thermal ALD of Cu on Cu(111) from [Cu(Me-amd)]2, then SiH(CH3)3, doses: 10 Pa for 2 s then 100 Pa for 10 s, with 5 s purges, Me-amd: N,N'-dimethylacetamidinate; a mean-field microkinetic model on r2SCAN+rVV10//rev-vdW-DF2 (worse than guessing on published processes) (remark: this model missed its lab check; the precursor already loosens a ligand as it lands; the model has no sink for the precursor's carbon, so any that stays limits growth; unlimited, CVD-like growth from an endless supply of gas, with solid Si3N4 favoured); net Cu growth per cycle (300 °C) 33000 atoms/nm²; net Cu growth per cycle (400 °C) 240000 atoms/nm²